First-principles data

We ran PBEsol on the (110) surface of Ti2Ru5Al3 (P2/m) (5.5 Å film) and found that its surface energy σ is 3.0 J/m^2. We ran HSE06+D3(BJ) on a sheet of MgV2Cl6 (C2/m) (2 layers thick) (remark: not the ground state) and found that its E_vac − E_CBM is 2.3 eV.